DFT results

NiBi2 (Pa-3, #205) by DFT-r2SCAN → DOS near E_F (about ±0.4 eV) 0.514 states/eV per atom
Ir3Ni(110) (Pmmm, #47), slab thickness = 4.4 Å by DFT (LDA) → E_vac − E_F 5.3 eV
Au5Ag2In6Sb2 (P1), neutral Au vacancy (site 4 of 5), 30-atom cell by DFT-HSE06 → DOS near E_F (about ±0.4 eV) 0.281 states/eV per atom
Cd2SnGeP4(100) (I-4, #82), slab thickness = 14.5 Å by DFT-HSE06 → theoretical E_g (direct) 1.605 eV
Cu5Al11 (P4mm), Cd substituting for Al (site 7 of 7), 9.09% Cd by M11-L → DOS near E_F (about ±0.4 eV) 0.331 states/eV per atom
HfTiV2O8, (100) film, about 10 Å thick (on the ordered crystal's own axes), with Se for the outermost O by DFT-PBEsol → net magnetic moment μ 0.2 μB/atom
CdHgTe2, Ga substituting for Hg in a sheet, 1 in 8 by DFT-r2SCAN → unit-cell parameter a 6.419 Å, vertical distance between the top and bottom atoms 3.901 Å, ⟨d⟩ from the doped site to its 2 NNs 2.605 Å, per-atom area change ΔA/A_0 -0.204 %
HfAg3S4 (P-43m), neutral S vacancy, 32-atom cell, from the pure elements by DFT-r2SCAN → energy of formation 1.6 eV
Mg5Sc3 (Cmmm, #65), substitutional Ta on the Sc site (Ta_{Sc}) (14-fold site), on 1 of 12 sublattice sites by DFT-PBEsol → ΔE_sub 1.7 eV
AgCu9(100) (C2/m, #12), slab thickness = 8.1 Å by DFT-r2SCAN → specific surface energy 1.8 J/m²
Ta4V2C3 (P3m1, #156), substitutional Hf on the Ta site (Hf_{Ta}) (site 3 of 4), on 1 of 16 sublattice sites by DFT-PBEsol → ΔE_sub 0.2 eV
TiPd2Zn3 (P4mm, #99) by DFT-HSE06 → DOS near E_F (about ±0.4 eV) 0.349 states/eV per atom, near-E_F spin polarization 13.11 %, largest single-site spin moment (m_max) 0.791 Bohr magnetons